Simulation summary

bare Co(0001), surface Co atom (bonded to 9 Co, and to O of the adsorbate; 0.2 Å above the adsorbate-free surface's top heavy atom; one of 6 alike) beside reacted MeSO3H (split into CH3O2S (on Co) and OH (on Co)), coverage 1.19 per nm² | PBEsol ΔSCF on r2SCAN+rVV10 geometries (remark: its lab check passed, but had no case like this; its calibration, in a metal, may not carry over; other products may be lower; about the mean of a spin-split line) | Co 2p3/2 BE (vs. E$_{F}$, one-point calibration to experiment): 778.16 eV
Si(100)-(2×1), with one H on each dimer atom, reaction TiI4 → TiI3* + I* (opening one of the surface's Si-Si bonds), 1.18 nm² cell | HSE06-D3(BJ)//r2SCAN+rVV10 (remark: not checked against measurements) | energy change of reaction from isolated reactants to adsorbed products: -0.04 eV
YRuGa3 in Pm-3m, r2SCAN structure | DFT (PBEsol) | ρ₀λ figure of merit in the constant-mean-free-path approximation: 20.7 ×10⁻¹⁶ Ω m²
reaction AlH3(N(CH3)3)* → AlH3* + N(CH3)3* on Al/Sc-terminated Al3Sc(111) precovered with 10.3 Sc per nm², supercell area of 1.16 nm² | rev-vdW-DF2 (remark: this method missed its lab check on clean surfaces' barriers; it may split as it lands; further bonds break past the saddle) | E$_{TS}$ − E$_{IS}$, with the adsorbed reactant as initial state: 0.55 eV
corundum-type gallium(III) oxide | DFT (PBEsol) | radial distance R of the 3 nearest O atoms from Ga: 1.93 Å | harmonic gallium–oxygen stretch constant for the 3 closest oxygen atoms: 6.1 eV/Å² | gallium–oxygen separation for the 4th to 6th closest neighbouring oxygen atoms: 2.08 Å | bond-stretching force constant k between Ga and its 4th through 6th closest O atoms: 1.3 eV/Å²
rutile TiO2 in P42/mnm, interstitial Zn | hybrid DFT (HSE06) | Zn–O nearest-neighbour bond length for charge +2: 1.87 Å | Zn–O nearest-neighbour bond length for charge +1: 1.87 Å
filled skutterudite BaPt$_{4}$Ge$_{12}$, r2SCAN-optimized geometry | r2SCAN + Boltzmann transport with a constant mean free path (remark: this method missed its lab check) | effective carrier density derived from the magnitude of the averaged Hall coefficient at 295 K: 1.38 ×10²² cm⁻³ | Hall mobility per nm of mean free path at 295 K: 2.33 cm² V⁻¹ s⁻¹
SiGe (F-43m) at a substitutional Ga doping level of 8.7×10²⁰ cm⁻³ (Si-site dopant fraction x = 3.7%), long-range-ordered alloy, regularly spaced neutral dopants, constrained to the pristine r2SCAN cell, no SO coupling | LAK on r2SCAN geometries (remark: not checked against measurements) | ΔE on doping of the lowest split VBM level: -0.695 eV | spectral weight carried by the lowest component of the split valence band maximum: 7 % | shift caused by doping in the second lowest of the levels split from the top of the valence band: 0.163 eV | spectral weight in the next-to-lowest level arising from valence band edge splitting: 92 %
phosphosilicate glass (P/Si molar ratio 0.125, simulated as Si$_{32}$P$_{4}$O$_{74}$), reaction Si-O + HF → Si-F + H-O of one molecule with one Si-O bond, attack at the Si of one SiO4 unit, 1.61 Å bond taken as typical, leaving O shared by 2 Si with a bridging angle of 162° | transition-state theory on r2SCAN+rVV10 (remark: not checked against measurements; the glass is a bond-switching model; rough, as the saddle's unstable mode wasn't resolved; a higher saddle may lie on the way; no tunnelling or back reaction) | lg A at 25 °C (prefactor A in s⁻¹, incl. ZPVE contribution): 12.0 | log10 of the first-order rate constant in s⁻¹ at 400 °C for a molecule adjacent to the bond: -2.8 | log10 per-bond rate (s⁻¹, equilibrated with 1 bar of gas, 400 °C): -4.2 | lg A at 400 °C (prefactor A in s⁻¹, incl. ZPVE contribution): 11.8 | log10 of the first-order rate constant in s⁻¹ at 900 °C for a molecule adjacent to the bond: 3.4 | log10 per-bond rate (s⁻¹, equilibrated with 1 bar of gas, 900 °C): -0.2
polar orthorhombic (Pca21) ZrO$_{2}$ with Sc on 6.25% of the cation sites and compensating vacancies on 1.56% of the O sites, (001)-oriented film at +1% biaxial strain, single Zr$_{30}$Sc$_{2}$O$_{63}$ special quasirandom structure | DFT (PBEsol) (remark: not checked against measurements) | a lattice parameter: 5.299 Å | lattice constant b: 5.100 Å | c: 5.049 Å
Ti-segregated Ru(0001)/TaN(0001) coincidence interface, with TaN in the WC prototype and Ta-terminated, one impurity atom per 1.01 nm², near-coincidence match of 16:13 surface cells, in-plane rotation 13.9°, misfit accommodated by straining TaN 2.2% and 2.2% | RPBE (remark: the same calculation in r2SCAN missed its lab check; an idealized interface, with no sites tried inside the TaN; the conductor would break within itself first) | solute-induced change in the work of separation per solute atom in the Rice-Wang model, solute on the Ru side after fracture (negative = embrittling): -0.33 eV
dissociation of adsorbed PF$_{3}$ into PF$_{2}$* and F* on Si-terminated t-MoSi$_{2}$(112) (tetragonal) | harmonic transition-state theory on rev-vdW-DF2 (remark: this method missed its lab check on barriers) | log₁₀ of the forward rate constant k$_{f}$ (s⁻¹) at 200 °C: 12.2 | log₁₀ of the forward rate constant k$_{f}$ (s⁻¹) at 300 °C: 12.2 | log₁₀ of the forward rate constant k$_{f}$ (s⁻¹) at 400 °C: 12.3 | log10 of the site-normalized backward rate constant in s⁻¹ at unit coverages, 300 °C: 0.1 | log10 of the reactive sticking coefficient at 300 °C: -1.9
alpha-aluminum oxide in No. 167, substitutional As on the O site, charge 0, spin 1/2, about C2 symmetry, nucleus: O with 4 Al at 1.86 to 2.05 Å, 2.74 Å from the atom with the most spin, mean of 2 alike | hybrid DFT (HSE06) | atomic p spin population ρ$_{p}$ (PAW sphere): 0.019 electrons
the gas-phase dissociative electron attachment e⁻ + Rh(acac)(cod) → Rh(cod)⁻ + acac, acac: acetylacetonato, cod: 1,5-cyclooctadiene | B2GP-PLYP-D3(BJ)//ωB97X-D3(BJ) (remark: not checked against measurements; a ground state's spin is unsure) | 0 K thermochemical limit for the reaction: 4.21 eV
the reaction PH2* → PH* + H* on Ni-terminated δ-Ni2Si(100) (axes b < a < c) | optB88-vdW//rev-vdW-DF2 (remark: the same calculation in rev-vdW-DF2 missed its lab check) | E$_{TS}$ − E$_{IS}$, with the adsorbed reactant as initial state: 0.49 eV
amorphous SiO2 with 4.1 OH per nm², reaction O-H* + O-Co(C5H5)* → (O)2Co* + CpH (later ligand exchange; following O-H* + CoCp2 → O-Co(C5H5)* + CpH; the grafted Co is bonded to one O and one OH of the surface), 1.45 nm² cell | transition-state theory on HSE06-D3(BJ)//r2SCAN+rVV10 (remark: r2SCAN+rVV10 missed its lab check on barriers; a spin crossing wasn't calculated; one patch of a glass that a learned potential made; the products lie above the transition state) | decadic logarithm of the kinetic constant for passing over the barrier, k in s⁻¹, at 100 °C: 4.6 | decadic logarithm of the kinetic constant for passing over the barrier, k in s⁻¹, at 200 °C: 6.4 | decadic logarithm of the kinetic constant for passing over the barrier, k in s⁻¹, at 300 °C: 7.6 | decadic logarithm of the kinetic constant for passing over the barrier, k in s⁻¹, at 400 °C: 8.4
an extra Na atom in amorphous SiOₓ with x = 1.75, charge +1, Fermi level at mid-gap, mean over cells' lowest sites | DD-PBE0 on r2SCAN geometries (remark: not checked against measurements; the glass is a bond-switching model) | formation energy with μ_Na set to the energy of an isolated Na atom: -2.18 eV
amorphous Si$_{3}$N$_{4}$, surface groups: 4.3 NH$_{2}$/nm² + 4.3 NH/nm², reaction N-H* + WOCl4 → N-WOCl3* + HCl, supercell area 1.16 nm², p$_{gas}$ = 10 Pa | transition-state theory on rev-vdW-DF2//r2SCAN+rVV10 (remark: this method missed its lab check on sticking probabilities; its edge-sharing tetrahedra may be unusually reactive; one patch of a glass that a learned potential made; the saddle may be that of another motion; the slab has a lower form) | decadic logarithm of the reverse reaction rate constant, k in s⁻¹, at 250 °C: 12.2 | log10 of the reactive sticking probability at 250 °C: 0.0
H-decorated MoS$_{2}$ single layer, 2.9 H adatoms per nm², 1.40 nm² supercell | r2SCAN+rVV10 (remark: from a provisional projection) | initial-state average ICOHP of the back bonds to S left unbroken, for surface Mo that gains 1 added H neighbours: -3.46 eV | mean ICOHP of the intact Mo–S back bonds after modification, for surface Mo bonded to 1 added H: -3.33 eV
[HfF$_{3}$(OH)(H$_{2}$O)$_{2}$] dissolved in water, oct., spin mult. 1 | B3LYP-D4/C-PCM with 12 explicit outer waters | d$_{avg}$(Hf–F): 2.022 Å | mean hafnium–oxygen distance for coordinated OH⁻: 2.005 Å | average Hf–OH₂ bond length: 2.204 Å | number of H-bonds donated to outer-shell waters: 5 | H-bond count with outer waters (solute as acceptor): 4
α-germanium, interstitial Mg, charge state +2, free-carrier scattering neglected, defect concentration 1 × 10²⁰ cm⁻³ | r2SCAN + T-matrix and Boltzmann transport (remark: this method missed its lab check on dopants that give free carriers) | κ$_{L}$ (300 K, boundary MFP 20 nm): 6.83 W/m·K | κ$_{L}$ (300 K, boundary MFP 100 nm): 14.3 W/m·K | κ$_{L}$ (300 K, boundary MFP 1000 nm): 27.4 W/m·K
clean Pt(111), MoCl5 adsorbed on a full inhibitor layer of trimethoxy(propyl)silane (bound by Si(nPr)(OMe)3 → SiC6H15O3* + ½ H2; 1.8 per nm²), less one molecule per cell,, surface cell area 1.67 nm² | r2SCAN+rVV10 | nearest-neighbour distance from the molecule's Cl to surface Pt: 2.40 Å | nearest-neighbour distance from the molecule's Mo to surface Pt: 2.54 Å | height of the precursor Mo atom above the topmost heavy atom of the undisturbed layer: -3.2 Å | total Bader charge of the adsorbed molecule: -0.62 e
AlN(10$\bar{1}$0) surface with each top-layer Al capped by one OH and each top-layer N by one H, band of the Al-O stretch of OH bonded to Al (one mode per cell), 0.9 nm² surface cell | DFT (PBEsol) (remark: not checked against measurements; rough, from few k-points) | infrared intensity per cell, sum of the two in-plane polarizations: 360 km/mol
decomposition of surface-bound SiHF$_{3}$ to surface-bound SiHF$_{2}$ and fluorine adatom on Mo(321) | r2SCAN+rVV10//rev-vdW-DF2 (remark: not checked against measurements) | reaction energy relative to isolated adsorbed species, without coadsorbate interactions: -2.42 eV